Computed values

## RbHg2S2Br (P21/m)
r²SCAN+rVV10 results
Rb 4p PDOS per atom integrated over occupied states: 6.0
centroid of the occupied Rb 4p PDOS (E<sub>VBM</sub> = 0): -9.46 eV
Hg 5d PDOS per atom integrated over occupied states: 9.9
centroid of the occupied Hg 5d PDOS (E<sub>VBM</sub> = 0): -6.20 eV
S 3p PDOS per atom integrated over occupied states: 4.9
Br 4p PDOS per atom integrated over occupied states: 5.8

## Ra2OI2 (Ibam)
r²SCAN+rVV10 results
O 2p PDOS per atom integrated over occupied states: 5.5
centroid of the occupied O 2p PDOS (E<sub>VBM</sub> = 0): -0.40 eV
I 5p PDOS per atom integrated over occupied states: 5.7
centroid of the occupied I 5p PDOS (E<sub>VBM</sub> = 0): -1.67 eV

## HfTlS<sub>2</sub>Cl (P2<sub>1</sub>/m)
r²SCAN+rVV10 results
Cl 3p PDOS per atom integrated over occupied states: 5.4
centroid of the occupied Cl 3p PDOS (E<sub>VBM</sub> = 0): -2.88 eV

## AlPd<sub>5</sub>Y (P4/mmm)
DFT-r2SCAN results
Y 4d PDOS per atom integrated over occupied states: 2.0
Y 4d-band center vs. E<sub>F</sub> (occupied states): -2.62 eV
Pd 4d PDOS per atom integrated over occupied states: 9.4
Pd 4d-band center vs. E<sub>F</sub> (occupied states): -2.61 eV
Al 3p PDOS per atom integrated over occupied states: 2.0
Al 3p-band center vs. E<sub>F</sub> (occupied states): -2.98 eV